r²SCAN predicts that a (10-10) slab of beta-Na2ThF6 (terminated by F over Na) has a direction-averaged surface stress (tensile positive) of 0.4 N/m.
r²SCAN predicts that the (101) surface of Zr2Cu (I4/mmm) (ending in half a plane of Cu over Zr) has a direction-averaged surface stress (tensile positive) of 1.8 N/m.
r²SCAN gives a (11-1) slab of PbBiVO5 (C2/m) (terminated by Pb over O) a direction-averaged surface stress (tensile positive) of 0.6 N/m.
r²SCAN predicts that the (110) surface of ZnSe (Fm-3m) (ending in ZnSe over ZnSe) has a direction-averaged surface stress (tensile positive) of 0.8 N/m.
r2SCAN+U gives a (100) slab of Mg2V3O8 (C2/m) (terminated by Mg over 2 O) a direction-averaged surface stress (tensile positive) of -3.4 N/m.
r²SCAN gives a (210) slab of TiGe (Pnma) (terminated by Ge over Ti) a direction-averaged surface stress (tensile positive) of 2.6 N/m.
r²SCAN gives a (001) slab of Ca2ZnSi3 (Fmmm) (terminated by a half-occupied layer of Ca over ZnSi) a direction-averaged surface stress (tensile positive) of 0.6 N/m.
r²SCAN predicts that a (100) slab of Ba3ZnON2 (P4/mmm) (terminated by a half-occupied layer of Ba2O over BaZnN2) (remark: The ionisation energy lies outside the usual range, so it may be wrong) has a direction-averaged surface stress (tensile positive) of 0.3 N/m.
r²SCAN predicts that a (001) slab of CaWO4 (I4_1/a) (terminated by 2 O over CaW) has a direction-averaged surface stress (tensile positive) of 1.2 N/m.
r²SCAN predicts that a (114) slab of Mg7In (I4/mmm) (terminated by Mg7In over Mg7In) has a direction-averaged surface stress (tensile positive) of 1.2 N/m.
r²SCAN predicts that the (11-2) surface of SrZn2Sn2 (P21/m) (ending in ZnSn over Zn) has a direction-averaged surface stress (tensile positive) of 0.9 N/m.
r2SCAN+U predicts that the (11-20) surface of BaMn2F6 (P-31m) (ending in 2 F over F) has a direction-averaged surface stress (tensile positive) of 0.1 N/m.
r2SCAN+rVV10 predicts that the (101) surface of Tl5Se2I (I4/mcm) (ending in half a plane of Tl over Se) has a direction-averaged surface stress (tensile positive) of 0.3 N/m.
r2SCAN+rVV10 predicts that a (001) slab of Y6Ge2Te3S (C2/m) (terminated by a half-occupied layer of S over Y) has a direction-averaged surface stress (tensile positive) of 0.2 N/m.
r²SCAN gives a (100) slab of Ti2CN (P4/mmm) (terminated by a half-occupied layer of TiC over TiN) a direction-averaged surface stress (tensile positive) of 0.9 N/m.
r²SCAN predicts that a (0001) slab of Co2AlSi2 (P-3m1) (terminated by Si over Co) has a direction-averaged surface stress (tensile positive) of 2.2 N/m.
r²SCAN predicts that a (10-10) slab of Rh6Sn4B (P6_3/mmc) (terminated by Rh2Sn3 over 4 Rh) has a direction-averaged surface stress (tensile positive) of 0.8 N/m.
r2SCAN+rVV10 gives a (10-1) slab of Ba5LaS6 (C2/m) (terminated by S over Ba5LaS4) a direction-averaged surface stress (tensile positive) of 0.8 N/m.
r²SCAN gives a (101) slab of LaRh2Si2 (I4/mmm) (terminated by Si over Rh) a direction-averaged surface stress (tensile positive) of 1.6 N/m.
r²SCAN predicts that a (110) slab of AlCrTaO6 (P4_2nm) (terminated by 3 O over Al2Cr2Ta2O6) has a direction-averaged surface stress (tensile positive) of 1.4 N/m.
r²SCAN predicts that a (110) slab of SrZn11 (I4_1/amd) (terminated by a half-occupied layer of SrZn over 2 Zn) has a direction-averaged surface stress (tensile positive) of 1.1 N/m.
r²SCAN predicts that the (100) surface of SrMg9Al2 (I41/amd) (ending in half a plane of SrMgAl over 2 Mg) has a direction-averaged surface stress (tensile positive) of 0.5 N/m.
r²SCAN predicts that a (10-10) slab of Zr6O (P-31m) (terminated by 2 Zr over Zr2O) has a direction-averaged surface stress (tensile positive) of 2.4 N/m.
r²SCAN predicts that a (10-10) slab of Zr5GeSb3 (P6_3/mcm) (terminated by Sb over Zr) has a direction-averaged surface stress (tensile positive) of 2.5 N/m.